Simulation summary

RaMnO2 [Cmcm] by r2SCAN+rVV10 → ρ 7.49 g/cm^3, ΔE vs. competing phases 27 meV/atom, atomization energy per atom 5.07 eV atom⁻¹
Ba2Fe2O5 [Pbam] by DFT-r2SCAN → ρ 6.04 g/cm^3, ΔE vs. competing phases -2 meV/atom, atomization energy per atom 5.39 eV atom⁻¹
PtI2 [P-1] by r2SCAN+rVV10 → ρ 7.56 g/cm^3, atomization energy per atom 3.13 eV atom⁻¹; vs expt.: PtI2 (P21/c): density 7.65 g/cm³; PtI2 (phase not stated): cohesive energy 2.87 eV per atom (heats of formation)
trigonal MnReCl₆ (manganese rhenium chloride) [P312] by r2SCAN+U → ρ 3.58 g/cm^3, ΔE vs. competing phases -32 meV/atom
Ca2Cl3F [P42/mcm] by r2SCAN+rVV10 → ρ 2.61 g/cm^3, ΔE vs. competing phases 182 meV/atom, atomization energy per atom 4.56 eV atom⁻¹
triclinic NaLuF₄ (sodium lutetium fluoride) [P1] by DFT-r2SCAN → ρ 6.56 g/cm^3, ΔE vs. competing phases -41 meV/atom, atomization energy per atom 5.44 eV atom⁻¹
double perovskite cesium sodium bismuth chloride by DFT-r2SCAN → ρ 3.67 g/cm^3, ΔE vs. competing phases -11 meV/atom, atomization energy per atom 3.13 eV atom⁻¹
tetragonal LiCo₄Be₂B (lithium cobalt beryllium boride) [I4/mmm] by DFT-r2SCAN → ρ 6.31 g/cm^3, atomization energy per atom 4.26 eV atom⁻¹, DOS at EF 0.39 per eV per atom
rhombohedral EuMg(CO₃)₂ [R3̄] by DFT-r2SCAN → ρ 4.30 g/cm^3, ΔE vs. competing phases 13 meV/atom, atomization energy per atom 5.91 eV atom⁻¹
monoclinic Sc₂TeCl₄ [C2/c], nonmagnetic calculation by r2SCAN+U+rVV10 → ρ 2.97 g/cm^3
Li9Ta3N8 [P-3m1] by DFT-r2SCAN → ρ 6.50 g/cm^3, ΔE vs. competing phases 86 meV/atom, atomization energy per atom 4.83 eV atom⁻¹
monoclinic Sc₅Al₉Si₄ (scandium aluminum silicide) [C2/m] by DFT-PBE → ρ 3.09 g/cm^3, ΔE vs. competing phases 13 meV/atom, atomization energy per atom 4.36 eV atom⁻¹, DOS at EF 0.35 per eV per atom
Li3N-type sodium nitride by DFT-r2SCAN → ρ 1.73 g/cm^3, ΔE vs. competing phases 262 meV/atom, atomization energy per atom 1.80 eV atom⁻¹, DOS at EF 0.05 per eV per atom
orthorhombic TcO(SO₄) [Cmc2₁] by DFT-r2SCAN → ρ 3.69 g/cm^3, ΔE vs. competing phases -51 meV/atom, atomization energy per atom 4.79 eV atom⁻¹
orthorhombic Rb₂LiCuCl₄ (rubidium lithium copper chloride) [Fddd] by DFT-PBE → ρ 2.81 g/cm^3, ΔE vs. competing phases 25 meV/atom, atomization energy per atom 3.11 eV atom⁻¹
CsFeCl4 [C2/m] by r2SCAN+U+rVV10 → ρ 3.52 g/cm^3; vs expt.: CsFeCl4 (BaSO4 type, Pnma): density 2.74 g/cm³ (single crystal)
Sr3Zn5Al [P-62m] by DFT-r2SCAN → ρ 4.48 g/cm^3, ΔE vs. competing phases 17 meV/atom, atomization energy per atom 2.06 eV atom⁻¹, DOS at EF 0.57 per eV per atom
rhombohedral Mg₃ZnS₃Br₂ [R3m], nonmagnetic calculation by r2SCAN+rVV10 → ρ 3.49 g/cm^3, atomization energy per atom 3.60 eV atom⁻¹
trigonal Eu₂SeF₂ [P3̄m1] by r2SCAN+rVV10 → ρ 6.72 g/cm^3, ΔE vs. competing phases 33 meV/atom, atomization energy per atom 5.24 eV atom⁻¹
monoclinic Na₂Mn(SO₄)F₂ [C2/m] by DFT-r2SCAN → ρ 3.07 g/cm^3, ΔE vs. competing phases 33 meV/atom, atomization energy per atom 4.36 eV atom⁻¹
hexagonal Cs₂KZn₃As₃ (cesium potassium zinc arsenide) [P6₃/mmc] by r2SCAN+rVV10 → ρ 4.70 g/cm^3, ΔE vs. competing phases 0 meV/atom, atomization energy per atom 2.44 eV atom⁻¹
orthorhombic KAg₂SbSe₄ [I222] by DFT-PBE → ρ 4.67 g/cm^3, ΔE vs. competing phases 21 meV/atom, atomization energy per atom 2.76 eV atom⁻¹
hexagonal Ra-Pt-Bi compound RaPtBi [P6̄m2] by r2SCAN+rVV10 → ρ 10.75 g/cm^3, ΔE vs. competing phases -3 meV/atom, atomization energy per atom 4.22 eV atom⁻¹, DOS at EF 0.78 per eV per atom
La3FeO5 [P63mc] by r2SCAN+U → ρ 5.80 g/cm^3, ΔE vs. competing phases 128 meV/atom